Relaxed structures from a DFT study of interstitial Mg at the threading edge (a-type) dislocation in AlN (P63mc)

They can include metastable forms and reference structures, such as a clean host or a free molecule. Learned potentials proposed many of the starting structures, and made any amorphous part.

The defect in the perfect supercell (Al336MgN336, charge +1, net moment 1 μB), relaxed in r2SCAN:
673
Lattice="17.088 -18.8346 0 20.1949 18.8346 0 0 0 9.9566" pbc="T T T"
Al 15.544 -14.357 0.028
Al 21.739 -14.357 0.028
Al 1.554 -0.887 0.028
Mg 18.642 -16.145 0.905
N 17.046 -17.066 1.773
N 18.641 -14.301 1.772
N 3.15 1.768 1.772
N 15.559 -14.365 1.928
N 21.725 -14.364 1.928
N 10.876 -11.662 1.887
N 13.984 -11.663 1.89
N 23.299 -11.662 1.89
N 17.084 -11.645 1.888
N 20.199 -11.645 1.888
N 9.322 -8.972 1.885
N 12.428 -8.97 1.885
N 15.531 -8.961 1.885
N 18.642 -8.96 1.88
N 21.753 -8.961 1.885
N 24.855 -8.969 1.885
N 7.77 -6.284 1.884
N 10.876 -6.28 1.884
N 13.98 -6.275 1.883
N 17.087 -6.273 1.882
N 20.197 -6.272 1.882
N 23.304 -6.274 1.883
N 26.408 -6.279 1.883
N 29.514 -6.281 1.883
N 6.219 -3.596 1.886
N 9.324 -3.591 1.883
N 12.429 -3.587 1.883
N 15.535 -3.584 1.882
N 18.642 -3.583 1.882
N 21.749 -3.584 1.882
N 24.855 -3.585 1.882
N 27.96 -3.589 1.882
N 31.065 -3.592 1.883
N 1.553 -0.871 1.928
N 4.672 -0.909 1.888
N 7.775 -0.902 1.881
N 10.879 -0.897 1.883
N 13.984 -0.895 1.882
N 17.089 -0.894 1.881
N 20.195 -0.894 1.881
N 23.301 -0.894 1.882
N 26.406 -0.896 1.882
N 29.51 -0.898 1.883
N 32.614 -0.902 1.881
N 35.718 -0.909 1.888
N 6.229 1.789 1.888
N 9.33 1.794 1.885
N 12.433 1.795 1.883
N 15.537 1.796 1.882
N 18.642 1.796 1.882
N 21.748 1.796 1.882
N 24.853 1.796 1.882
N 27.957 1.795 1.883
N 31.06 1.793 1.885
N 34.161 1.789 1.888
N 7.764 4.483 1.89
N 10.874 4.484 1.885
N 13.982 4.485 1.883
N 17.089 4.486 1.882
N 20.195 4.486 1.882
N 23.301 4.486 1.882
N 26.408 4.485 1.883
N 29.516 4.484 1.885
N 32.626 4.483 1.89
N 9.319 7.173 1.887
N 12.427 7.174 1.884
N 15.534 7.175 1.883
N 18.642 7.176 1.883
N 21.748 7.176 1.883
N 24.855 7.176 1.884
N 27.963 7.174 1.885
N 10.873 9.864 1.884
N 13.98 9.863 1.883
N 17.088 9.865 1.883
N 20.195 9.866 1.884
N 23.302 9.866 1.885
N 26.409 9.864 1.884
N 15.532 12.551 1.884
N 18.641 12.555 1.885
N 21.748 12.557 1.887
N 24.855 12.555 1.886
N 17.083 15.238 1.885
N 20.196 15.249 1.89
N 23.301 15.249 1.89
Al 13.977 -15.248 2.485
Al 12.425 -12.556 2.48
Al 15.533 -12.554 2.485
Al 21.751 -12.554 2.485
Al 18.642 -12.532 2.459
Al 10.874 -9.867 2.475
Al 13.98 -9.863 2.476
Al 23.304 -9.861 2.475
Al 26.409 -9.865 2.475
Al 17.086 -9.844 2.475
Al 20.198 -9.844 2.475
Al 9.324 -7.179 2.474
Al 12.429 -7.174 2.473
Al 15.533 -7.165 2.474
Al 18.642 -7.162 2.472
Al 21.751 -7.164 2.473
Al 24.856 -7.173 2.473
Al 27.96 -7.177 2.473
Al 4.663 -4.49 2.476
Al 7.775 -4.493 2.474
Al 10.879 -4.487 2.473
Al 13.983 -4.48 2.472
Al 17.089 -4.477 2.471
Al 20.196 -4.476 2.471
Al 23.302 -4.479 2.472
Al 26.406 -4.484 2.472
Al 29.51 -4.489 2.472
Al 3.108 -1.798 2.485
Al 6.231 -1.808 2.475
Al 9.332 -1.8 2.472
Al 12.434 -1.793 2.472
Al 15.538 -1.79 2.471
Al 18.643 -1.789 2.471
Al 21.748 -1.789 2.471
Al 24.853 -1.791 2.471
Al 27.955 -1.796 2.472
Al 31.057 -1.801 2.472
Al 34.158 -1.808 2.475
Al 4.682 0.883 2.459
Al 7.788 0.888 2.475
Al 10.886 0.895 2.474
Al 13.987 0.899 2.472
Al 17.091 0.9 2.471
Al 20.195 0.9 2.471
Al 23.3 0.899 2.471
Al 26.403 0.897 2.472
Al 29.504 0.894 2.474
Al 32.602 0.888 2.475
Al 35.708 0.883 2.459
Al 6.218 3.588 2.485
Al 9.326 3.587 2.476
Al 12.432 3.588 2.473
Al 15.537 3.589 2.472
Al 18.642 3.589 2.471
Al 21.748 3.589 2.471
Al 24.853 3.589 2.472
Al 27.958 3.588 2.473
Al 31.064 3.587 2.476
Al 7.77 6.279 2.48
Al 10.876 6.278 2.475
Al 13.982 6.278 2.473
Al 17.089 6.279 2.472
Al 20.195 6.279 2.472
Al 23.301 6.278 2.472
Al 26.407 6.278 2.473
Al 29.513 6.278 2.475
Al 12.427 8.967 2.473
Al 15.534 8.967 2.473
Al 18.641 8.967 2.473
Al 21.748 8.967 2.473
Al 24.855 8.967 2.474
Al 27.962 8.967 2.474
Al 13.977 11.655 2.473
Al 17.086 11.656 2.473
Al 20.194 11.656 2.475
Al 23.302 11.656 2.475
Al 26.41 11.656 2.474
Al 15.526 14.341 2.474
Al 18.638 14.345 2.476
Al 21.748 14.346 2.48
Al 20.193 17.036 2.485
Al 17.1 -15.255 2.611
Al 20.184 -15.255 2.61
Al 1.554 0.909 2.611
N 13.975 -15.244 4.383
N 12.427 -12.557 4.38
N 15.528 -12.554 4.383
N 18.642 -12.568 4.37
N 21.755 -12.553 4.383
N 10.876 -9.867 4.375
N 13.981 -9.864 4.375
N 17.089 -9.857 4.371
N 20.195 -9.857 4.371
N 23.302 -9.863 4.375
N 26.407 -9.866 4.374
N 9.324 -7.178 4.373
N 12.43 -7.175 4.373
N 15.535 -7.17 4.372
N 18.642 -7.169 4.371
N 21.749 -7.169 4.372
N 24.854 -7.174 4.372
N 27.96 -7.177 4.372
N 4.663 -4.488 4.376
N 7.772 -4.489 4.373
N 10.878 -4.486 4.372
N 13.983 -4.482 4.371
N 17.089 -4.48 4.371
N 20.195 -4.48 4.371
N 23.301 -4.481 4.371
N 26.406 -4.485 4.371
N 29.511 -4.487 4.372
N 3.107 -1.803 4.384
N 6.222 -1.799 4.371
N 9.327 -1.797 4.372
N 12.432 -1.794 4.371
N 15.537 -1.791 4.371
N 18.642 -1.79 4.37
N 21.748 -1.791 4.37
N 24.853 -1.792 4.371
N 27.958 -1.795 4.371
N 31.063 -1.798 4.372
N 34.168 -1.799 4.371
N 4.652 0.901 4.37
N 7.775 0.892 4.371
N 10.88 0.896 4.372
N 13.985 0.898 4.371
N 17.09 0.899 4.371
N 20.195 0.899 4.37
N 23.3 0.899 4.371
N 26.405 0.897 4.371
N 29.51 0.895 4.372
N 32.615 0.892 4.371
N 35.738 0.901 4.37
N 6.22 3.591 4.383
N 9.324 3.587 4.375
N 12.429 3.588 4.373
N 15.536 3.589 4.371
N 18.642 3.59 4.371
N 21.748 3.589 4.371
N 24.854 3.589 4.372
N 27.96 3.588 4.373
N 31.066 3.586 4.376
N 7.768 6.278 4.38
N 10.874 6.278 4.374
N 13.981 6.279 4.372
N 17.088 6.279 4.372
N 20.195 6.28 4.372
N 23.302 6.279 4.372
N 26.409 6.279 4.373
N 29.516 6.278 4.375
N 12.426 8.967 4.373
N 15.534 8.968 4.372
N 18.641 8.969 4.373
N 21.748 8.97 4.373
N 24.856 8.969 4.373
N 27.963 8.968 4.374
N 13.978 11.657 4.372
N 17.086 11.658 4.373
N 20.195 11.659 4.375
N 23.302 11.659 4.375
N 26.41 11.658 4.374
N 15.529 14.346 4.373
N 18.639 14.347 4.376
N 21.748 14.348 4.381
N 20.195 17.032 4.384
N 17.064 -15.234 4.482
N 20.219 -15.234 4.481
N 1.554 0.868 4.481
Al 17.08 -17.047 5.014
Al 15.5 -14.331 5.004
Al 18.642 -14.342 5.013
Al 21.783 -14.331 5.004
Al 10.87 -11.659 4.966
Al 13.973 -11.651 4.97
Al 23.31 -11.65 4.97
Al 17.078 -11.647 4.95
Al 20.206 -11.647 4.95
Al 9.32 -8.971 4.963
Al 12.425 -8.966 4.964
Al 15.531 -8.959 4.962
Al 18.642 -8.957 4.961
Al 21.753 -8.958 4.962
Al 24.858 -8.964 4.963
Al 7.77 -6.284 4.963
Al 10.876 -6.279 4.962
Al 13.98 -6.273 4.962
Al 17.088 -6.27 4.961
Al 20.197 -6.269 4.961
Al 23.304 -6.272 4.961
Al 26.408 -6.277 4.962
Al 29.513 -6.281 4.962
Al 6.22 -3.598 4.962
Al 9.326 -3.592 4.962
Al 12.431 -3.586 4.961
Al 15.536 -3.583 4.96
Al 18.643 -3.581 4.96
Al 21.749 -3.582 4.96
Al 24.854 -3.585 4.961
Al 27.958 -3.589 4.961
Al 31.063 -3.593 4.961
Al 1.553 -0.938 5.004
Al 4.666 -0.914 4.951
Al 7.778 -0.903 4.961
Al 10.882 -0.898 4.961
Al 13.985 -0.895 4.961
Al 17.09 -0.893 4.96
Al 20.195 -0.893 4.96
Al 23.3 -0.894 4.96
Al 26.405 -0.896 4.961
Al 29.508 -0.899 4.961
Al 32.612 -0.904 4.961
Al 35.723 -0.914 4.951
Al 3.115 1.788 5.013
Al 6.231 1.796 4.95
Al 9.332 1.793 4.962
Al 12.435 1.795 4.961
Al 15.538 1.796 4.961
Al 18.643 1.797 4.96
Al 21.748 1.796 4.96
Al 24.852 1.795 4.961
Al 27.955 1.794 4.962
Al 31.057 1.792 4.962
Al 34.159 1.795 4.951
Al 7.78 4.487 4.97
Al 10.88 4.485 4.964
Al 13.984 4.485 4.962
Al 17.09 4.486 4.961
Al 20.195 4.486 4.961
Al 23.3 4.485 4.961
Al 26.405 4.485 4.962
Al 29.509 4.485 4.964
Al 32.61 4.486 4.97
Al 9.325 7.177 4.965
Al 12.43 7.175 4.963
Al 15.535 7.174 4.962
Al 18.642 7.174 4.961
Al 21.748 7.174 4.962
Al 24.854 7.174 4.962
Al 27.96 7.174 4.963
Al 10.875 9.866 4.963
Al 13.98 9.863 4.962
Al 17.087 9.863 4.962
Al 20.194 9.863 4.963
Al 23.302 9.863 4.963
Al 26.409 9.863 4.963
Al 18.639 12.55 4.964
Al 21.748 12.55 4.966
Al 24.857 12.55 4.964
Al 15.531 12.55 4.962
Al 17.081 15.236 4.962
Al 20.19 15.234 4.97
Al 23.306 15.234 4.97
N 17.071 -11.64 6.846
N 20.212 -11.64 6.846
N 4.669 -0.923 6.846
N 35.721 -0.923 6.847
N 6.24 1.798 6.846
N 34.15 1.797 6.847
N 17.067 -17.054 6.921
N 15.524 -14.345 6.902
N 18.641 -14.326 6.921
N 21.759 -14.345 6.902
N 10.874 -11.661 6.866
N 13.98 -11.658 6.872
N 23.303 -11.657 6.872
N 9.322 -8.972 6.863
N 12.427 -8.969 6.864
N 15.528 -8.959 6.86
N 18.642 -8.961 6.861
N 21.755 -8.959 6.86
N 24.857 -8.967 6.863
N 7.77 -6.284 6.862
N 10.875 -6.28 6.862
N 13.979 -6.274 6.861
N 17.087 -6.273 6.86
N 20.197 -6.272 6.86
N 23.305 -6.273 6.86
N 26.408 -6.278 6.861
N 29.514 -6.281 6.861
N 6.219 -3.6 6.861
N 9.324 -3.591 6.861
N 12.429 -3.586 6.86
N 15.535 -3.584 6.86
N 18.642 -3.583 6.86
N 21.749 -3.584 6.86
N 24.856 -3.585 6.86
N 27.96 -3.588 6.86
N 31.065 -3.592 6.861
N 1.554 -0.91 6.902
N 7.774 -0.901 6.861
N 10.879 -0.897 6.861
N 13.984 -0.895 6.86
N 17.089 -0.894 6.86
N 20.195 -0.894 6.86
N 23.301 -0.894 6.86
N 26.406 -0.896 6.86
N 29.51 -0.898 6.861
N 32.615 -0.902 6.861
N 3.128 1.78 6.921
N 9.333 1.795 6.86
N 12.434 1.795 6.861
N 15.537 1.796 6.86
N 18.643 1.796 6.86
N 21.748 1.796 6.86
N 24.853 1.796 6.86
N 27.956 1.795 6.861
N 31.057 1.794 6.861
N 7.77 4.484 6.872
N 10.877 4.485 6.864
N 13.983 4.485 6.861
N 17.089 4.486 6.86
N 20.195 4.486 6.86
N 23.301 4.486 6.861
N 26.407 4.485 6.862
N 29.513 4.485 6.864
N 32.619 4.483 6.872
N 9.321 7.175 6.865
N 12.427 7.174 6.862
N 15.535 7.175 6.861
N 18.642 7.176 6.861
N 21.748 7.176 6.861
N 24.855 7.175 6.862
N 27.962 7.174 6.863
N 10.873 9.864 6.862
N 13.98 9.863 6.861
N 17.087 9.864 6.862
N 20.195 9.865 6.863
N 23.302 9.865 6.863
N 26.409 9.864 6.863
N 15.532 12.55 6.861
N 18.64 12.553 6.864
N 21.748 12.555 6.866
N 24.856 12.553 6.864
N 17.082 15.235 6.861
N 20.193 15.243 6.872
N 23.304 15.243 6.872
Al 18.642 -12.483 7.399
Al 17.081 -9.841 7.447
Al 20.203 -9.841 7.447
Al 18.642 -7.161 7.449
Al 21.752 -7.162 7.45
Al 13.983 -4.48 7.45
Al 17.089 -4.477 7.45
Al 20.196 -4.476 7.449
Al 23.302 -4.478 7.45
Al 6.231 -1.813 7.447
Al 9.333 -1.8 7.45
Al 12.434 -1.793 7.45
Al 15.538 -1.79 7.449
Al 18.643 -1.789 7.449
Al 21.748 -1.789 7.449
Al 24.852 -1.791 7.45
Al 27.955 -1.796 7.45
Al 31.056 -1.801 7.45
Al 34.158 -1.814 7.447
Al 4.725 0.859 7.399
Al 7.793 0.891 7.447
Al 13.988 0.899 7.45
Al 17.091 0.9 7.449
Al 20.195 0.9 7.449
Al 23.299 0.899 7.449
Al 26.402 0.897 7.45
Al 32.597 0.89 7.447
Al 35.665 0.859 7.399
Al 18.642 3.589 7.45
Al 21.748 3.589 7.45
Al 13.967 -15.25 7.467
Al 17.076 -15.241 7.458
Al 20.207 -15.241 7.458
Al 12.423 -12.555 7.458
Al 15.529 -12.544 7.467
Al 21.754 -12.544 7.467
Al 10.873 -9.866 7.453
Al 13.978 -9.859 7.455
Al 23.306 -9.858 7.454
Al 26.41 -9.865 7.453
Al 9.324 -7.179 7.452
Al 12.428 -7.173 7.452
Al 15.532 -7.163 7.45
Al 24.856 -7.171 7.451
Al 27.96 -7.176 7.451
Al 4.665 -4.493 7.455
Al 7.776 -4.495 7.451
Al 10.88 -4.487 7.451
Al 26.406 -4.484 7.45
Al 29.509 -4.489 7.45
Al 3.116 -1.807 7.467
Al 1.554 0.882 7.458
Al 10.887 0.896 7.45
Al 29.502 0.894 7.45
Al 6.228 3.586 7.467
Al 9.33 3.587 7.454
Al 12.433 3.588 7.451
Al 15.537 3.589 7.45
Al 24.852 3.589 7.45
Al 27.957 3.588 7.452
Al 31.059 3.586 7.455
Al 7.772 6.281 7.457
Al 10.877 6.279 7.453
Al 13.983 6.278 7.451
Al 17.089 6.278 7.45
Al 20.195 6.278 7.45
Al 23.301 6.278 7.451
Al 26.407 6.278 7.452
Al 29.512 6.278 7.453
Al 12.427 8.967 7.451
Al 15.534 8.967 7.451
Al 18.641 8.967 7.451
Al 21.748 8.967 7.452
Al 24.855 8.967 7.452
Al 27.962 8.967 7.452
Al 13.977 11.654 7.451
Al 17.085 11.654 7.452
Al 20.194 11.655 7.453
Al 23.302 11.655 7.454
Al 26.411 11.655 7.452
Al 15.525 14.339 7.451
Al 18.636 14.341 7.455
Al 21.748 14.343 7.458
Al 20.186 17.028 7.467
N 18.642 -12.398 9.284
N 17.078 -9.83 9.347
N 20.206 -9.83 9.347
N 15.532 -7.162 9.35
N 18.642 -7.16 9.348
N 21.753 -7.161 9.349
N 13.983 -4.48 9.349
N 17.089 -4.477 9.349
N 20.196 -4.477 9.349
N 23.302 -4.479 9.349
N 26.405 -4.486 9.35
N 29.509 -4.489 9.35
N 6.241 -1.822 9.348
N 9.335 -1.802 9.349
N 12.434 -1.794 9.349
N 15.538 -1.79 9.349
N 18.643 -1.789 9.349
N 21.748 -1.79 9.349
N 24.853 -1.792 9.349
N 27.955 -1.796 9.349
N 31.055 -1.802 9.349
N 34.149 -1.822 9.348
N 4.799 0.816 9.284
N 35.591 0.816 9.285
N 7.805 0.888 9.348
N 10.889 0.895 9.35
N 13.987 0.898 9.349
N 17.09 0.9 9.349
N 20.195 0.9 9.349
N 23.3 0.899 9.349
N 26.403 0.897 9.35
N 29.501 0.894 9.35
N 32.585 0.887 9.348
N 15.536 3.589 9.35
N 18.642 3.59 9.349
N 21.748 3.59 9.349
N 13.994 -15.258 9.371
N 17.134 -15.274 9.384
N 20.149 -15.274 9.384
N 12.433 -12.56 9.357
N 15.55 -12.564 9.371
N 21.733 -12.564 9.371
N 10.877 -9.869 9.353
N 13.984 -9.867 9.355
N 23.3 -9.867 9.355
N 26.406 -9.868 9.353
N 9.325 -7.181 9.351
N 12.43 -7.177 9.351
N 24.854 -7.175 9.351
N 27.959 -7.178 9.351
N 4.661 -4.484 9.355
N 7.778 -4.496 9.351
N 10.88 -4.488 9.35
N 3.109 -1.779 9.371
N 1.554 0.948 9.384
N 6.201 3.577 9.371
N 9.32 3.586 9.355
N 12.428 3.588 9.351
N 24.854 3.589 9.35
N 27.961 3.588 9.352
N 31.07 3.586 9.355
N 7.762 6.275 9.357
N 10.872 6.277 9.353
N 13.98 6.279 9.351
N 17.088 6.279 9.35
N 20.195 6.28 9.35
N 23.302 6.28 9.35
N 26.409 6.279 9.351
N 29.517 6.278 9.353
N 12.425 8.966 9.351
N 15.534 8.968 9.351
N 18.642 8.97 9.351
N 21.748 8.97 9.351
N 24.855 8.969 9.352
N 27.963 8.968 9.352
N 13.976 11.654 9.35
N 17.087 11.658 9.352
N 20.195 11.661 9.353
N 23.301 11.661 9.353
N 26.41 11.658 9.352
N 15.524 14.338 9.35
N 18.641 14.351 9.355
N 21.748 14.355 9.358
N 20.193 17.056 9.371
Al 16.883 -17.16 9.779
Al 18.642 -14.114 9.779
Al 3.312 1.674 9.778
Al 10.873 -11.661 9.944
Al 13.979 -11.658 9.949
Al 23.304 -11.657 9.948
Al 17.064 -11.597 9.948
Al 20.22 -11.597 9.948
Al 9.322 -8.973 9.942
Al 12.426 -8.968 9.942
Al 24.858 -8.967 9.942
Al 15.524 -8.946 9.943
Al 18.642 -8.944 9.937
Al 21.76 -8.945 9.942
Al 7.772 -6.288 9.942
Al 10.877 -6.281 9.941
Al 13.978 -6.27 9.94
Al 17.087 -6.266 9.939
Al 20.198 -6.265 9.939
Al 23.306 -6.268 9.94
Al 26.408 -6.278 9.94
Al 29.512 -6.283 9.94
Al 6.228 -3.611 9.943
Al 9.329 -3.595 9.94
Al 12.431 -3.586 9.939
Al 15.536 -3.582 9.939
Al 18.643 -3.58 9.938
Al 21.75 -3.581 9.939
Al 24.855 -3.584 9.939
Al 27.957 -3.59 9.939
Al 31.059 -3.597 9.94
Al 4.702 -0.951 9.948
Al 35.687 -0.951 9.948
Al 7.789 -0.909 9.938
Al 10.886 -0.899 9.939
Al 13.987 -0.894 9.939
Al 17.091 -0.892 9.938
Al 20.196 -0.892 9.938
Al 23.3 -0.893 9.939
Al 26.403 -0.896 9.939
Al 29.503 -0.9 9.939
Al 32.6 -0.91 9.938
Al 6.281 1.784 9.948
Al 9.347 1.793 9.943
Al 12.439 1.795 9.94
Al 15.54 1.796 9.939
Al 18.643 1.797 9.939
Al 21.747 1.797 9.939
Al 24.851 1.796 9.939
Al 27.95 1.794 9.941
Al 31.042 1.792 9.943
Al 34.109 1.783 9.948
Al 7.771 4.485 9.948
Al 10.878 4.486 9.942
Al 13.984 4.486 9.94
Al 17.09 4.486 9.939
Al 20.195 4.486 9.939
Al 23.3 4.486 9.939
Al 26.406 4.485 9.94
Al 29.511 4.485 9.942
Al 32.619 4.484 9.949
Al 9.322 7.175 9.944
Al 12.428 7.174 9.941
Al 15.535 7.174 9.94
Al 18.642 7.175 9.94
Al 21.748 7.175 9.94
Al 24.854 7.175 9.94
Al 27.961 7.174 9.941
Al 10.874 9.864 9.941
Al 13.979 9.861 9.94
Al 17.087 9.863 9.94
Al 20.195 9.864 9.941
Al 23.301 9.864 9.941
Al 26.409 9.863 9.941
Al 15.529 12.546 9.941
Al 18.64 12.551 9.943
Al 21.748 12.553 9.944
Al 24.856 12.551 9.943
Al 17.073 15.224 9.943
Al 20.194 15.242 9.949
Al 23.303 15.242 9.949
